DFT results

HSE06-D3(BJ)//r2SCAN+rVV10 gives the etch step (*NH)2(*O)SiF + CH3F(g) → (*NH)(*O)SiF2 + *NH(CH3) (CH3F breaking the Si-N back bond; NH in place of two of the site's O neighbours) on OH-terminated α-cristobalite SiO2(101) (4.9 single silanols/nm²) (in-plane supercell area: 1.63 nm2) (remark: r2SCAN+rVV10 missed its lab check on barriers; a lower path may exist) a barrier height measured from the adsorbed state of 3.30 eV, an ETS relative to the separated reactants of 2.83 eV and an activation energy of the reverse reaction, measured from an intermediate of 2.87 eV.
r2SCAN+rVV10 predicts that the reaction Si3H8(g) → SiH(SiH3)2* + H* (dissociative adsorption) at two bonded surface atoms (bare Si and bare Si) on otherwise H-covered Si(110) (1.25 nm² cell) (remark: this method missed its lab check on barriers) has a ΔE‡ (from the adsorbed state) of 0.37 eV, a TS energy vs. separated reactants of -0.26 eV, a backward reaction barrier of 2.32 eV and an effective energy barrier (largest climb from any state to any later state on the path) of 0.37 eV.